Calculated properties

- (11$\bar{2}$0)-oriented ordered Sn$_{0.5}$Ge$_{0.5}$ surface (P3m1, trigonal), 8.6 Å film, hydrogen-capped: PBEsol centre-to-centre vertical distance between the film's highest and lowest atoms other than hydrogen 6.888 Å, closest contact distance among atoms other than hydrogen 2.464 Å
- (100)-oriented Si$_3$GeSn$_2$ surface (Imm2, orthorhombic), 4.1 Å film, hydrogen-capped: PBEsol centre-to-centre vertical distance between the film's highest and lowest atoms other than hydrogen 2.342 Å, closest contact distance among atoms other than hydrogen 2.332 Å